Compound, Case, Functional, Remark, Quadrupole coupling C_Q of ¹⁷O [MHz]
"a-InGaZnO4 (low density, 5.24 g/cc)", "O atom (bonded to 1 In, 1 Ga and 1 Zn at 1.86 to 2.21 Å), no defects, quench #5", r2SCAN with semicore states, such values missed their lab check; a learned potential made the glass, 5.29